[PBEsol] (101)-oriented SrCo2Ge2 surface [I4/mmm, no. 139], 11.2 Å film: density of states within about 0.2 eV of the Fermi level = 0.639 states/eV per atom
[r2SCAN] Nb3S4 [P63/m], (0001) surface, 5.0 Å film: density of states within about 0.2 eV of the Fermi level = 0.385 states/eV per atom